DFT results

Formula; Space group; Method; d_NN(Pd–Se) [Å]; d_NN(Zr–Se) [Å]; d_NN(Ba–Se) [Å]
monoclinic ZrPdBaSe3; P2_1/m; r2SCAN+rVV10; 2.50; 2.61; 3.23